Computed values

Ni at the Mo(110)/bcc Ta(110) coincidence interface (Γ = 1/0.63 atoms/nm², 9:8 interface supercell, twisted by 19.5°, Ta lattice strained 1.1% and 1.1%) was studied in r2SCAN (remark: this method missed its lab check; an idealized interface, with no sites tried inside the Ta; an atom of the conductor has entered the other material), where its Rice-Wang change in the work of separation per solute atom (negative if embrittling) (solute on the Ta fracture surface) equals -0.88 eV and its change in the work of separation per area (solute on the Ta fracture surface) equals -0.22 J/m².
P at the Σ3 (112)[1-10] symmetric tilt grain boundary in bcc W (one solute atom per 0.74 nm²) was studied in RPBE (remark: only its sign in r2SCAN was checked against measurements), where its Rice-Wang change in the work of separation per solute atom (negative if embrittling) (solute left where the cleavage finds it) equals -2.65 eV.